DFT results

Crystal, Space group, Functional, Lowest optical phonon at the zone centre (negative if imaginary) [cm⁻¹]
LaRhAsO, "P4/nmm, tetragonal", PBEsol, 66.52
Y4C2Te, "R-3m, rhombohedral", PBEsol, 43.77
Mg6La2Ge3, P-62m, PET-OMAD-S (machine-learned potential), 73.62
Sc6Te3SeS2, C2/m, PBEsol, 80.47
Ba7Sr4Ca, "P-3m1, trigonal", PET-MAD-S 1.6 (machine-learned potential), 21.02
ScZrRuIr, "F-43m, cubic", PET-OMAD-S (machine-learned potential), 164.6
Pb4SnSe4Te, R-3m, PBEsol, 31.09
Co3PtNi2, I41/amd, PBEsol, 90.13
MgPb2SnSe4, "C2/m, monoclinic", PET-MAD-S 1.6 (machine-learned potential), 46.43
CaPd2Zn2, "I4/mmm, tetragonal", PBEsol, 50.01
Ca2Ir2Ga, Immm, PBEsol, 86.63
Ir2Rh7, "P-31m, trigonal", PET-OMat-S (machine-learned potential), 101.0
TiCo2NiSi2, "P21/m, monoclinic", PBEsol, 116.3
ScZrRuAg, "P4mm, tetragonal", PET-OMat-S (machine-learned potential), 93.59
NaAlPo2, "I4/mcm, tetragonal", PBEsol, 47.66
W2IrRh, P4/mmm, PET-OMat-S (machine-learned potential), 108.6
Bi2InSbTe6, "Imm2, orthorhombic", PBEsol, 22.84
Ba4SnF10, "I4/m, tetragonal", SevenNet-l3i5 (machine-learned potential), -84.72
Rb4IrO4, C2/m, PBEsol, 73.56
IrPt3Ni3, "R-3, rhombohedral", PET-OMat-S (machine-learned potential), 92.33
Sn4Bi2P, R-3m, MACE-MPA-0 (machine-learned potential), 37.78
AgCd2AlS4, "I-42m, tetragonal", PET-MAD-S 1.6 (machine-learned potential), 45.46
Ga3AlBAs5, Cm, PBEsol, 67.18
Rb2NaP, "P63/mmc, hexagonal", BLYP, 46.54
Sc3RhCu2, "P-3m1, trigonal", PBEsol, 70.66
RuIrPd, P3m1, PBEsol, 58.24
Sc4Pd2Ag, "R-3m, rhombohedral", PBEsol, 78.85
Hf2Nb2C3, "C2/m, monoclinic", PBEsol, 140.7
Au3GeSb, "P-1, triclinic", PBEsol, 20.13
Zr2NbAu, "P4/mmm, tetragonal", PBEsol, 103.4
TiAuZn2, "F-43m, cubic", PET-OMat-S (machine-learned potential), 113.3
CoPt5Ni6, Immm, PET-OMat-S (machine-learned potential), 83.96